Task: estimate the HSE06 hybrid DFT result for CaMg5Ag2 in Immm.
Answer: density of states within about 0.2 eV of the Fermi level 0.450 states/eV per atom

Task: estimate the HISS result for Pd8Te (110) in I4/mmm (11.7-Å-thick slab).
Answer: work function 4.99 eV

Q: What does DFT-LDA give for As substituting for N in pyrite-type GeN2 in Pa-3 (6.25% As)?
A: The theoretical widest gap near the Fermi level is 1.202 eV and the theoretical gap between filled and empty levels is 1.202 eV.

Task: estimate the DFT-LDA result for a neutral Bi-on-In antisite in Bi3InS6 in Cmc21 (40-atom cell, from the pure elements) (remark: doubtful: it includes the strain energy of another functional's geometry).
Answer: formation energy 1.24 eV

Task: estimate the r2SCAN meta-GGA result for Mg2CuGa8 in Cmmm.
Answer: lattice constant a 5.871 Å, lattice constant b 5.989 Å and lattice constant c 10.84 Å

Task: estimate the HISS result for CaIn3Bi2 (001) in C2/c (13.2-Å-thick slab).
Answer: theoretical band gap 0.00 eV

Task: estimate the rMS-RPBEl result for a neutral missing S atom (v_S) in Mo2SSe2Te in P3m1 (supercell of 24 atoms).
Answer: theoretical gap between filled and empty levels 0.000 eV

Task: estimate the r2SCAN+rVV10 result for a neutral missing Sc atom (v_Sc) in Mg2ScSbO6 in R3 (relative to the pure elements, supercell of 40 atoms).
Answer: formation energy 14.58 eV

Q: What does HSE06 hybrid DFT give for Sb replacing Co (Sb_Co) in CoIrF6 in R-3 (substitution level 1/4) (remark: doubtful: it includes the strain energy of another functional's geometry)?
A: The substitution energy is 1.50 eV.

Q: What does HISS give for a (11-20) surface slab of LaIrAs2 (slab thickness of about 10 Å, indexed in the ordered cell, La atoms nearest the surface replaced with Y)?
A: The work function is 4.25 eV.

Q: What does DFT (PBEsol) give for a neutral Se antisite on the As site (Se_As) in Sc6As2Te3Se in C2/m (relative to the pure elements, supercell of 36 atoms)?
A: The formation energy is -0.33 eV.

Q: What does r2SCAN meta-GGA give for YCu4As2 (100) in P4_2/mnm (11.0-Å-thick slab)?
A: The mean distance to the nearest neighbour is 2.500 Å, the distance between the film's outermost nuclei is 10.46 Å and the shortest distance between two atoms is 2.389 Å.

Q: What does EAM (force field) give for CuAl3 (11-20) in R-3m (7.0-Å-thick slab)?
A: The surface energy is 1.17 J/m².

Task: estimate the r2SCAN meta-GGA result for MnNi2Ga3 in P4/mmm.
Answer: magnetic moment 0.54 μB per atom

Task: estimate the r2SCAN meta-GGA result for MgAgLa4HgSn in Pmmm (remark: doubtful: the cell and its end members may not have kept one structure).
Answer: energy of mixing from Mg2La4HgSn and Ag2La4HgSn in the Pmmm structure 17.04 meV/atom

Task: estimate the DFT (PBEsol) result for Ca4Ru4BC3 in I4mm.
Answer: theoretical band gap 0.00 eV

Task: estimate the DFT (PBEsol) result for IrRhZnGa in F-43m.
Answer: density of states within about 0.4 eV of the Fermi level 0.284 states/eV per atom, shear modulus (Hill average) 100.4 GPa, Young's modulus (Hill average) 262.9 GPa, elastic constant C11 336.0 GPa, elastic constant C12 175.7 GPa and elastic constant C44 116.8 GPa

Q: What does vdW-DF give for CuGa2AsSe2 in Cmc2_1 (remark: doubtful: the gap is so narrow that the bands may be inverted)?
A: The hole mass (harmonic mean over directions) is 1.551 m_e.

Q: What does BEEF-vdW give for CaPtAl (010) in Pbcm (11.3-Å-thick slab) (remark: doubtful: it includes the strain energy of another functional's geometry)?
A: The surface energy is 1.22 J/m².

Q: What does HSE06 hybrid DFT give for a (110) surface slab of Ta8Zn (approximately 14 Å thick, with Ti on the outermost Ta sites)?
A: The theoretical band gap is 0.00 eV.

Task: estimate the DFT (PBEsol) result for Cs2SiH6 in Fm-3m.
Answer: electron effective mass 0.43 electron masses

Task: estimate the HISS result for Co3Pt4Ni2 (100) in C2/m (7.8-Å-thick slab) (remark: doubtful: it includes the strain energy of another functional's geometry).
Answer: surface energy 1.78 J/m²

Task: estimate the MS-PBEl result for Sb substituting for Cr (14-fold site) in Cr in Pm-3n (1 in 32).
Answer: density of states within about 0.4 eV of the Fermi level 0.754 states/eV per atom

Q: What does rev-vdW-DF2 give for Br substituting for Te (site 2 of 2) in Pt3SSe3Te2 in Cm (1 in 12)?
A: The density of states within about 0.4 eV of the Fermi level is 0.310 states/eV per atom.